{"formula": "3R-tantalum disulfide", "case": "start: PBEsol", "xc": "G0W0@PBEsol", "PBEsol+G0W0 quasiparticle lifetime of holes 2 eV below the Fermi level [fs]": 3.0, "hot-hole inelastic scattering length at 2 eV by G0W0 starting from PBEsol [nm]": 1.0, "hot-electron inelastic scattering length at 5 eV by G0W0 starting from PBEsol [nm]": 0.5}